r²SCAN on HSE06 geometries run on 4H-SiC in P63mc, P on Si's site next to a vacancy of C, 4H polytype, charge 0, spin 1/2, on the quasi-cubic site of C and the quasi-cubic site of Si, about Cs symmetry, nucleus: P with 3 C at 1.85 to 1.86 Å, part of the defect, 3.13 Å from the atom with the most spin finished: net spin on the atom (in its Voronoi cell) = 0.027 electrons